First-principles data

We ran HSE06+D3 on a nanosheet of InRhBr6 (C2) (1 monolayer) and found that its electron effective mass m* is 2.69 m_e.
We ran HISS on a nanosheet of WMo2S3Te3 (Cm) (1 monolayer) and found that its electron effective mass m* is 0.50 m_e.
When CuI2Br (P21/m) is calculated with DFT (LDA), the electron effective mass m* is 1.83 m_e.
We ran SG4 on BiSbSe3 (Pmn21) and found that its electron effective mass m* is 0.32 m_e.
We ran r2SCAN+rVV10 on a nanosheet of PbAt2 (R-3m) (1 monolayer) and found that its electron effective mass m* is 0.20 m_e.
We ran optB86b-vdW on a nanosheet of HfSn2S4Se2 (C2/m) (3L) and found that its electron effective mass m* is 0.61 m_e.
When BaGaAlSeS3 (Aem2) is calculated with DFT-r2SCAN, the electron effective mass m* is 0.39 m_e.
When MgCd3Zn2Te6 (Cm) is calculated with DFT-PBEsol, the electron effective mass m* is 0.09 m_e.
When BaSrScBiO6 (R3) is calculated with SOGGA, the electron effective mass m* is 0.60 m_e.
We ran DFT-PBEsol on Cs4Pb2Cl4I3Br (Amm2) and found that its electron effective mass m* is 0.31 m_e.
When a sheet of W2S3Te (P2/m) (2 layers) is calculated with rev-vdW-DF2, the electron effective mass m* is 0.58 m_e.
When RaI4 (P-1) is calculated with DFT-r2SCAN (remark: doubtful), the electron effective mass m* is 0.92 m_e.
When In4GaAs5 (I-4m2) is calculated with HISS, the electron effective mass m* is 0.04 m_e.
We ran DFT-HSE06 on CsYMnBr6 (P312) and found that its electron effective mass m* is 0.65 m_e.
We ran DFT-r2SCAN on Zn3Cd2HgTe6 (Cm) and found that its electron effective mass m* is 0.09 m_e.
We ran DFT-PBEsol on AlInV2O8 (C2/m) (remark: doubtful) and found that its electron effective mass m* is 4.30 m_e.
When Mg3SSe2 (Cc) is calculated with r2SCAN+rVV10, the electron effective mass m* is 0.23 m_e.
We ran DFT-r2SCAN on Ti3Fe5RuSiGe2 (Cm) (remark: doubtful) and found that its electron effective mass m* is 2.30 m_e.
When WSSe (Pm) is calculated with GLLB-SC, the electron effective mass m* is 0.54 m_e.
We ran vdW-DF-cx on CsRb3Pd2Se4 (Cm) and found that its electron effective mass m* is 0.74 m_e.
When Mg3SnSe4 (I-42m) is calculated with r2SCAN+D3(BJ) (remark: doubtful), the electron effective mass m* is 0.58 m_e.
We ran DFT-r2SCAN on gallium niobate (Pnc2) (remark: doubtful) and found that its electron effective mass m* is 2.31 m_e.
We ran mBJ on PbCrO4 (I41/a) and found that its electron effective mass m* is 1.56 m_e.
When a nanosheet of Mo2SSe2Te (Cm) (3L) is calculated with rVV10, the electron effective mass m* is 0.65 m_e.
We ran r2SCAN+rVV10 on a nanosheet of InSbSe (Pm) (2L) and found that its electron effective mass m* is 0.26 m_e.
When SnAt2 (P63mc) is calculated with TASK, the electron effective mass m* is 0.26 m_e.
We ran rVV10 on Ir2I5Br (Cm) and found that its electron effective mass m* is 0.77 m_e.
When BaSrCa2Zr2Ti2O12 (R3m) is calculated with LAK, the electron effective mass m* is 1.13 m_e.
We ran HISS on HfSnPtSe6 (R3) and found that its electron effective mass m* is 1.10 m_e.
We ran DFT-HSE06 on B5P2AsSb2 (C2) (remark: doubtful) and found that its electron effective mass m* is 0.29 m_e.
When LaFI2 (P63/mmc) is calculated with r2SCAN+D3(BJ), the electron effective mass m* is 1.26 m_e.
We ran TASK on Cd4SSe2Te (Amm2) and found that its electron effective mass m* is 0.17 m_e.